DFT results

DD-RSH-CAM predicts that a substitutional Nb impurity at the Sb site in stibnite Sb2S3 (Wyckoff position 4c, coordinated by 5 S at an average distance of 2.70 Å) has a shortest Nb–S bond length, q = +2 of 2.32 Å, a Nb off-site displacement, q = +2 of 0.18 Å, a shortest Nb–S bond length, q = +1 of 2.43 Å, a Nb off-site displacement, q = +1 of 0.15 Å, a shortest Nb–S bond length, q = 0 of 2.49 Å and a Nb off-site displacement, q = 0 of 0.22 Å.